{"compound": "monoclinic HfO2", "space_group": "P21/c", "system": "F on O's site next to interstitial H, charge -1, spin 1/2, on the O site with 3 Hf at a mean 2.08 Å, about C1 symmetry, nucleus: F with 1 H at 2.14 Å and 3 Hf at 2.18 to 2.27 Å, part of the defect, 2.19 Å from the atom with the most spin", "method": "HSE06", "remark": "this charge is never the stable one; in a test radical the isotropic part was over 25% off the all-electron value", "¹⁹F principal hyperfine coupling constant (smallest in magnitude) [MHz]": 7.59, "¹⁹F principal hyperfine coupling constant (intermediate in magnitude) [MHz]": 8.93, "largest-magnitude principal value of the ¹⁹F hyperfine tensor [MHz]": 23.0, "core-polarisation correction to a_iso(¹⁹F) [MHz]": -1.88}
{"compound": "indium gallium zinc oxide", "space_group": "P2/m, #10", "system": "interstitial F atom (F_i), Ga and Zn ordered in rows, charge +2, spin 3/2, about Cs symmetry, nucleus: F with 1 Ga at 1.92 Å and 2 Zn at 1.99 to 2.00 Å, part of the defect, 4.45 Å from the atom with the most spin", "method": "HSE06", "remark": "in a test radical the isotropic part was over 25% off the all-electron value", "¹⁹F principal hyperfine coupling constant (smallest in magnitude) [MHz]": -11.5, "¹⁹F principal hyperfine coupling constant (intermediate in magnitude) [MHz]": 22.3, "largest-magnitude principal value of the ¹⁹F hyperfine tensor [MHz]": 38.7, "core-polarisation correction to a_iso(¹⁹F) [MHz]": -17.5}